monoclinic cobalt nickel silicide (CoNi₄Si₁₀) (space group No. 12) by LDA → electronic DOS in a window of about ±0.4 eV centered on the Fermi energy 0.236 states/eV per atom
tetragonal indium tin telluride (InSn₃Te₄) (space group No. 123), Pb_Sn center (site 1 of 2), substitution level 1/12 by r²SCAN → electronic DOS in a window of about ±0.4 eV centered on the Fermi energy 0.238 states/eV per atom